We ran r2SCAN on La<sub>3</sub>Ga<sub>4</sub>Cl [I4/mcm] (r2SCAN-relaxed structure) and found that its product ρλ of resistivity and mean free path (constant mean free path, along a) is 39.4 ×10⁻¹⁶ Ω m², its product ρλ of resistivity and mean free path (constant mean free path, along c) is 28.1 ×10⁻¹⁶ Ω m² and its product ρλ of resistivity and mean free path (constant mean free path, from the conductivity's mean over directions) is 34.8 ×10⁻¹⁶ Ω m².
When the surface reaction C5H5* → cyclo[CCHCHCHCH]* + H* over Ir(211) is calculated with harmonic transition-state theory on rev-vdW-DF2 (remark: this method missed its lab check on barriers), the log10 of the forward rate constant in s⁻¹ (200 °C) is 2.7, the log10 of the forward rate constant in s⁻¹ (300 °C) is 4.6, the log10 of the forward rate constant in s⁻¹ (400 °C) is 6.0 and the log10 of the backward rate constant in s⁻¹ (300 °C, per site at unit coverages) is 4.1.
When CHCHCHCHCHO adsorbed on Mo(110) is calculated with rev-vdW-DF2 (remark: this method missed its lab check), the formation energy (against CH4(g), H2O(g) and H2(g)) is 2.87 eV.
We ran r²SCAN+rVV10 on WSe<sub>2</sub> [P6<sub>3</sub>/mmc] (2H phase, stretched in the [0001] direction, transverse and shear stresses relaxed) and found that its volume change (at 1% tensile strain) is 0.9 %, its volume change (at 2.5% tensile strain) is 2.3 %, its volume change (at 5% tensile strain) is 4.7 %, its volume change (at 7.5% tensile strain) is 7.2 %, its volume change (at 8.8% tensile strain) is 8.4 % and its volume change (at 9.4% tensile strain) is 9.0 %.
We ran HSE06-D3(BJ)//r²SCAN+rVV10 on the reaction NH3(g) + CH3* → NH2* + CH4(g) (exchange with a surface group; the molecule's H atom bonds to the surface group's C atom, and the rest of the molecule stays on the surface) at a surface Ga atom on otherwise uncovered (10-10) GaN at a lateral lattice strain of +3.0% (H on an adjacent N, 1.40 nm² surface cell) (remark: not checked against measurements) and found that its activation barrier (from the adsorbed state) is 1.67 eV, its transition-state energy (relative to the separated reactants) is 0.09 eV, its reverse barrier (from the adsorbed products) is 0.29 eV and its overall barrier (largest rise from any state to a later one, desorption included) is 1.74 eV.
We ran transition-state theory on rev-vdW-DF2//r²SCAN+rVV10 on the reaction MoCl5 → MoCl4* + Cl* at a full inhibitor layer of acetic acid (bound by AcOH + OH* → C2H3O2* + H2O; 4.1 per nm²), less one molecule per cell, on amorphous TiO<sub>2</sub> surface with an OH density of 4.1 nm⁻² (surface cell area 1.46 nm², p = 10 Pa) (remark: not checked against measurements; one patch of a glass that a learned potential made; the product can fall back, so it assumes a further step that takes 1 s; with estimated vibrations) and found that its log10 of the net rate per site in s⁻¹, ignoring competing reactions (250 °C) is -8.7, its log10 of the net rate per site in s⁻¹, ignoring competing reactions (400 °C) is -9.9 and its log10 of the net rate per site in s⁻¹, ignoring competing reactions (550 °C) is -10.7.
We ran HISS on interstitial oxygen in amorphous indium gallium zinc oxide (In:Ga:Zn = 4:1:1) (site geometry at q = 0: peroxide, O(1)–In 2.15, 2.37 Å, O(2)–In 2.15, 2.28, 2.38 Å) (remark: a learned potential made the glass; not checked against measurements, and a related check on crystals missed; a single hole may be bound too weakly; one site in one model) and found that its effective correlation energy U is -1.11 eV.
We ran transition-state theory on rev-vdW-DF2//r²SCAN+rVV10 on the reaction N-H* + Ru(tmm)(CO)3 → N-Ru(CO)3(tmm·H)* (Ru(tmm)(CO)3 = tricarbonyl(trimethylenemethane)ruthenium) at a full inhibitor layer of hexafluoroacetylacetone (enol) (bound by Hhfac + NH2* → C5HO2F6* + NH3; 1.7 per nm²) on a-Si<sub>3</sub>N<sub>4</sub> with 4.3 NH<sub>2</sub>/nm² and 4.3 NH/nm² (surface cell area 1.16 nm², p = 10 Pa) (remark: not checked against measurements; from a constrained structure, not a true saddle; its edge-sharing tetrahedra may be unusually reactive; one patch of a glass that a learned potential made; the slab has a lower form; with estimated vibrations) and found that its log10 of the rate constant of the reaction from the adsorbed state in s⁻¹ (250 °C) is -14.2.
We ran r²SCAN+rVV10 on a top Zn atom (originally bonded to 4 Cl) carrying 1 TMEDA (TMEDA = tetramethylethylenediamine) on exposed (100) plane of delta-phase ZnCl<sub>2</sub> (periodic surface cell, 1.82 nm² in area) and found that its Bader charge of the Zn atom is 1.23 e, its total Bader charge of the ligands is 0.22 e, its outward displacement of the Zn atom is 1.22 Å, its length of the Zn atom's shortest bond to the surface is 2.42 Å and its number of the Zn atom's remaining bonds to the surface is 4.
We ran r2SCAN on chlorine substituting for oxygen in amorphous InGaZnO<sub>4</sub> with a low density of 4.75 g/cm³ (remark: a learned potential made the glass; not checked against measurements; some of its traps are shallow in r2SCAN, and may ionise in a larger cell) and found that its standard deviation over sites of the transition level (+1/-1) is 0.20 eV.
When monoclinic (P21/c) HfO2 with Er on 6.25% of the cation sites and compensating vacancies on 1.56% of the O sites (clamped to the polar phase's (001) plane at -2% biaxial strain, in its own lowest orientation, one quasi-random Hf30Er2O63 cell) is calculated with r2SCAN (remark: not checked against measurements), the shortest edge of the pseudocubic cell is 4.943 Å, the middle edge of the pseudocubic cell is 5.155 Å and the longest edge of the pseudocubic cell is 5.389 Å.
When Ta<sub>5</sub>Sb<sub>4</sub> [I4/m] (r2SCAN-relaxed structure) is calculated with HSE06, the product ρλ of resistivity and mean free path (constant mean free path, along a) is 29.4 ×10⁻¹⁶ Ω m², the product ρλ of resistivity and mean free path (constant mean free path, along c) is 20.6 ×10⁻¹⁶ Ω m² and the product ρλ of resistivity and mean free path (constant mean free path, from the conductivity's mean over directions) is 25.8 ×10⁻¹⁶ Ω m².